DFT results

In1 N3 Sc1 Y1 (space group Cmcm, No. 63) | PET-OMAD-S (machine-learned potential) | E_form: -1.22 eV/atom
zinc-blende ZnS (space group F-43m, No. 216) | PET-OMat-S+D3(BJ) (machine-learned potential) | E_form: -0.88 eV/atom [expt.: formation enthalpy = -206 kJ/mol, or -1.068 eV/atom (zincblende, 298.15 K)]